Calculated properties

- ordered Zr0.25Hf0.75O2 [Pmm2]: PBE (remark: doubtful) CBM effective mass 0.83 m0
- Al3PAs2 [Imm2], with the lattice vectors of Ga3PAs2: TPSS (remark: doubtful) CBM effective mass 0.31 m0